Calculated properties

1. BaPtAl4Ge2 in R-3m: r²SCAN interband ε2 (3 eV) 11, interband ε2 (5 eV) 8.6